With r²SCAN, we obtain for SnSiO4 (P312) (P312 order with 12% unlike pairs) a configurational energy (P63 ordering taken as zero) of 14.50 meV per atom.